Calculated properties

r2SCAN run on Rb2AuAs in Cmcm finished: formation energy per atom = -0.61 eV/atom
r2SCAN+D3(BJ) run on GaS in R-3m, +2.25% shear strain between [11-20] and [0001] finished: lowest Γ-point phonon frequency excluding acoustic modes (imaginary reported as negative) = 75.41 1/cm